DFT results

At the r2SCAN+rVV10 level, monoclinic CsAlTe3 in P21/c shows a modulus of rigidity of 6 GPa and a Young modulus of 15 GPa.

At the r2SCAN meta-GGA level, LaTaSi3 in P63/mmc shows a modulus of rigidity of 83 GPa and a Young modulus of 204 GPa.

According to r2SCAN meta-GGA, tetragonal SrTa2Ir2 in I4/mmm has a modulus of rigidity of 61 GPa and a Young modulus of 159 GPa.

At the r2SCAN+rVV10 level, Sr8MgMn15Sb16 in Cm shows a modulus of rigidity of 28 GPa and a Young modulus of 69 GPa.

According to r2SCAN+D4, cubic Y4As3 in I-43d has a modulus of rigidity of 38 GPa and a Young modulus of 97 GPa.

At the r2SCAN meta-GGA level, tetragonal HfNi2Ir in P4/mmm shows a modulus of rigidity of 109 GPa and a Young modulus of 280 GPa.

According to r2SCAN+rVV10, tetragonal KInTe2 in I4/mcm has a modulus of rigidity of 14 GPa and a Young modulus of 34 GPa.

According to r2SCAN+rVV10, chromatite (CaCrO4) has a modulus of rigidity of 31 GPa and a Young modulus of 83 GPa.

At the r2SCAN meta-GGA level, orthorhombic ScIrCu in Imma shows a modulus of rigidity of 63 GPa and a Young modulus of 168 GPa.

At the r2SCAN meta-GGA level, orthorhombic PtGeSe in Pca21 shows a modulus of rigidity of 77 GPa and a Young modulus of 194 GPa.

At the r2SCAN meta-GGA level, Mn11Pb8 in Pnma shows a modulus of rigidity of 19 GPa and a Young modulus of 51 GPa.

According to r2SCAN+rVV10, orthorhombic CdZr6N4 in Cmcm has a modulus of rigidity of 102 GPa and a Young modulus of 260 GPa.